r²SCAN+rVV10 predicts that non-crystalline GeAsTe (atomic ratio Ge:As:Te = 22:27:51) (remark: a learned potential made the glass) has a specific heat capacity in the harmonic approximation at 500 K of 0.243 J g⁻¹ K⁻¹ and a specific heat capacity in the harmonic approximation at 600 K of 0.244 J g⁻¹ K⁻¹.